Sr5V3O12F (P63/m): calculated and measured properties

### Young's modulus
| source | value | notes |
|---|---|---|
| r²SCAN | 89 GPa | calculated |
| r²SCAN+rVV10 | 93 GPa | calculated |
| lab | 120 GPa | single crystal |